First-principles data

gaseous BMe2(tBu), name: (tert-butyl)dimethylborane
functional: ωB97X-D3(BJ)
net Hirshfeld charge on the B atom: 0.19 e
sum of Hirshfeld atomic charges within each CH3 ligand: -0.07 e
Hirshfeld (stockholder) charge of the tertiary butyl group: -0.06 e